Computed values

rhombohedral Cu5NaKP3 [R3m, #160] by r2SCAN+rVV10 => cell volume per atom 17 Å³/atom
monoclinic Te3O5F2 [P21, #4] by r2SCAN+rVV10 => density 5.75 g/cm³, decomposition energy (negative if stable) 31 meV atom⁻¹, cohesion energy 3.76 eV atom⁻¹
BaSrB4C4 [P4/m] by HSE06 hybrid DFT => calculated E_g 0.2 eV
NiCr2Se2S2 [C2/m] by r2SCAN meta-GGA => cell volume per atom 17 Å³/atom
rhombohedral MoB4 [R-3m, #166] by anisotropic Eliashberg theory in r2SCAN => anisotropic Eliashberg T_c (r2SCAN) 0.0 K
monoclinic RbIO2F2 [P21, #4] by r2SCAN+rVV10 => cell volume per atom 18 Å³/atom
hexagonal InPtY [P-62m, #189] by r2SCAN, from the Fermi surface => mean free-carrier plasma frequency ω_pl 3.87 eV
monoclinic BaZrAs2O8 [C2/m, #12] by r2SCAN meta-GGA => density 4.37 g/cm³, decomposition energy (negative if stable) -15 meV atom⁻¹, cohesion energy 5.41 eV atom⁻¹
orthorhombic Bi2PbRa2 [Immm, #71] by linear response in PBEsol => EPC constant λ 0.89
orthorhombic Cu2Ca3LiAs3 [Amm2, #38] by r2SCAN, averaged at 300 K => average hole effective mass 0.25 mₑ
Ca2CuH6 [Fm-3m] by r2SCAN meta-GGA (remark: the magnetic order is undecided) => net magnetic moment μ 0.0 Bohr magnetons per atom
orthorhombic GaLuSiO5 [Pbam, #55] by r2SCAN meta-GGA => m_h* along the heaviest direction 4.40 mₑ, splitting between the top two valence bands at the VBM 0.15 eV, minimum energy separation to the next conduction band for states near the CBM 0.64 eV, smallest separation ΔE_min to the next band for near-edge hole states 0.00 eV, splitting between the spin-up and spin-down conduction band minima 0.00 eV, magnitude of the exchange splitting of the valence band edge 0.00 eV
rhombohedral K6B3O6N9 [R32, #155] by HSE06 hybrid DFT => calculated E_g 5.4 eV
tetragonal Ta2SrKO6 [P4/mmm, #123] by r2SCAN+rVV10 => smallest principal plasma frequency ħω_p 3.91 eV, flat-surface absorptance averaged over the solar spectrum 45 %, localised surface plasmon Q factor (−ε_1/ε_2) for 633 nm light 0.17, R at 633 nm 34 %
monoclinic Nb2Te6I [P21/c, #14] by r2SCAN+rVV10, an upper bound => E_nonpolar − E_polar 0.0 meV atom⁻¹, energy barrier for polarization reversal 0.0 meV atom⁻¹
WO2F [P4/mmm] by r2SCAN+rVV10 => formation energy from the elements -2.3 eV atom⁻¹